Compound; System; Method; Remark; Final-state shift ΔE_FS(In 3d) vs. the mean line inside a-InGaZnO4 without the defect [eV]
amorphous Al2O3 on amorphous InGaZnO4; "In atom (bonded to 4 O at 2.06 to 2.12 Å; 2.5 Å from the defect's centre; 0.4 Å into the amorphous Al2O3 from the interface) at an O vacancy (charge +2; 2.0 Å into the amorphous Al2O3 from the interface) in a stack"; PBEsol ΔSCF on HSE06 geometries; "atoms' shifts narrowly missed their lab check; one small model of the interface; includes a wider rearrangement of the stack; the band offset between the layers probably has the wrong sign"; 0.16